crystal  symmetry  case  theory  remark  equilibrium activation enthalpy of vacancy-assisted diffusion, with its most stable site as the zero of energy [eV]
aluminum (Al)  Fm-3m, No. 225  dissolved Ag  DFT (r2SCAN)  this method missed its lab check on differences between solutes  1.40
rhenium (Re)  P63/mmc, No. 194  dissolved Pt  PBEsol on r2SCAN geometries  the same calculation in r2SCAN missed its lab check on differences between solutes  5.70
osmium (Os)  P63/mmc, No. 194  dissolved Pd  DFT (r2SCAN)  this method missed its lab check on differences between solutes  6.07
Zr  P63/mmc  dissolved In  optB86b-vdW on r2SCAN geometries  the same calculation in r2SCAN missed its lab check on differences between solutes  2.88
tantalum metal (Ta)  Im-3m, No. 229  dissolved Fe  RPBE on r2SCAN geometries  the same calculation in r2SCAN missed its lab check on differences between solutes  3.97
tungsten (W)  Pm-3n, No. 223  dissolved V  DFT (r2SCAN)  this method missed its lab check on differences between solutes  6.67
titanium (Ti)  P63/mmc, No. 194  dissolved Li  PBEsol on r2SCAN geometries  the same calculation in r2SCAN missed its lab check on differences between solutes; this route is in doubt  2.60
Mo  Im-3m  dissolved Be  PBEsol on r2SCAN geometries  the same calculation in r2SCAN missed its lab check on differences between solutes  4.21